Calculated properties

## Rh2MnSi (space group Fm-3m)
r2SCAN meta-GGA results
interband imaginary permittivity ε″ at 0.5 eV: 19
interband imaginary permittivity ε″ at 0.75 eV: 19
interband imaginary permittivity ε″ at 1 eV: 16
interband imaginary permittivity ε″ at 1.25 eV: 15
interband imaginary permittivity ε″ at 1.5 eV: 16
interband imaginary permittivity ε″ at 2 eV: 15

## Hf2MoCo (space group P4/mmm)
r2SCAN meta-GGA results
interband imaginary permittivity ε″ at 3 eV: 20
interband imaginary permittivity ε″ at 5 eV: 13

## CaLu2 (space group Fd-3m)
r2SCAN meta-GGA results
interband imaginary permittivity ε″ at 3 eV: 4.6
interband imaginary permittivity ε″ at 5 eV: 2.5

## Ca2Pd5As2 (space group P4/mmm)
r2SCAN meta-GGA results
interband imaginary permittivity ε″ at 0.5 eV: 64
interband imaginary permittivity ε″ at 0.75 eV: 45
interband imaginary permittivity ε″ at 1 eV: 33
interband imaginary permittivity ε″ at 1.25 eV: 30
interband imaginary permittivity ε″ at 1.5 eV: 21
interband imaginary permittivity ε″ at 2 eV: 15

## In2Nb (space group P4/mmm)
r2SCAN meta-GGA results
interband imaginary permittivity ε″ at 3 eV: 22
interband imaginary permittivity ε″ at 5 eV: 12

## LaIr2Si2 (space group I4/mmm)
r2SCAN meta-GGA results
interband imaginary permittivity ε″ at 0.5 eV: 17
interband imaginary permittivity ε″ at 0.75 eV: 22
interband imaginary permittivity ε″ at 1 eV: 24
interband imaginary permittivity ε″ at 1.25 eV: 18
interband imaginary permittivity ε″ at 1.5 eV: 14
interband imaginary permittivity ε″ at 2 eV: 14

## MnGa (space group I4/mmm)
r2SCAN meta-GGA results
interband imaginary permittivity ε″ at 0.5 eV: 49
interband imaginary permittivity ε″ at 0.75 eV: 28
interband imaginary permittivity ε″ at 1 eV: 27
interband imaginary permittivity ε″ at 1.25 eV: 21
interband imaginary permittivity ε″ at 1.5 eV: 21
interband imaginary permittivity ε″ at 2 eV: 23

## AlMoHf (space group Pnma)
r2SCAN meta-GGA results
interband imaginary permittivity ε″ at 0.5 eV: 54
interband imaginary permittivity ε″ at 0.75 eV: 37
interband imaginary permittivity ε″ at 1 eV: 31
interband imaginary permittivity ε″ at 1.25 eV: 30
interband imaginary permittivity ε″ at 1.5 eV: 26
interband imaginary permittivity ε″ at 2 eV: 23